monazite-type calcium selenate by DFT (r2SCAN) => enthalpy of formation -1.5 eV atom⁻¹; vs measured: CaSeO4 (phase not stated): formation enthalpy = -265.25 kcal/mol (298 K)
orthorhombic Ti<sub>7</sub>Mn<sub>8</sub>ZnH<sub>2</sub> (titanium manganese zinc hydride) [Cmmm] by DFT (r2SCAN) => total magnetic moment per atom 0.8 Bohr magnetons per atom
K6MgSi8 [P212121] by DFT (r2SCAN) => total magnetic moment per atom 0.0 Bohr magnetons per atom
SrLaFe3O7 [P21] by r²SCAN+U => total magnetic moment per atom 0.0 Bohr magnetons per atom
hexagonal intermetallic SrHgSn [P6<sub>3</sub>mc] by r²SCANh => enthalpy of formation -0.7 eV atom⁻¹
monoclinic V<sub>8</sub>WGe (vanadium tungsten germanide) [P2/m], (112) slab by DFT (r2SCAN) => E<sub>surf</sub> 2.6 J m⁻²
orthorhombic HoMnPS [Pnma] by r²SCAN+rVV10 (remark: 4f moments left out) => largest atom-resolved magnetic moment 4.02 μB, magnetization 0.00 T, magnetic energy difference ΔE = E<sub>other</sub> − E<sub>FM</sub> (lowest-energy other order) -236 meV per magnetic atom
tetragonal intermetallic Ti<sub>7</sub>MnAl<sub>24</sub> [P4/mmm] by DFT (r2SCAN) => average volume per atom 15 Å3/atom
hexagonal intermetallic PtAg [P6<sub>3</sub>/mmc] by DFT (r2SCAN) => average volume per atom 16 Å3/atom
orthorhombic CaPbSb<sub>2</sub>O<sub>8</sub> [Imm2] by DFT (r2SCAN) => average volume per atom 13 Å3/atom
orthorhombic CaPdAs (calcium palladium arsenide) [Pnma] by DFT (r2SCAN) => average volume per atom 20 Å3/atom
orthorhombic intermetallic Ti<sub>11</sub>CrAl<sub>4</sub> [Amm2] by DFT (r2SCAN) => average volume per atom 17 Å3/atom
monoclinic NbFeNiAs (niobium iron nickel arsenide) [P2<sub>1</sub>/m] by r²SCAN+rVV10 => density 8.70 g/cc, energy relative to competing phases 56 meV per atom, cohesive energy (E<sub>coh</sub>) 5.33 eV atom⁻¹, total DOS at the Fermi energy 0.43 per eV per atom
triclinic AlGe<sub>3</sub>MoN<sub>5</sub> [P1] by DFT (r2SCAN) => density 5.44 g/cc, energy relative to competing phases 33 meV per atom, cohesive energy (E<sub>coh</sub>) 4.98 eV atom⁻¹, total DOS at the Fermi energy 0.05 per eV per atom
Cu2P4S11 [C2] by an optimally tuned hybrid (PBE-based) => tuned short-range exact-exchange mixing parameter 32.1 %, spread Ω of the Wannier function used in the optimal tuning 1.97 Å²
cubic cesium antimonide, (311) slab by r²SCAN+rVV10 (remark: may be polar) => E<sub>surf</sub> 0.3 J m⁻²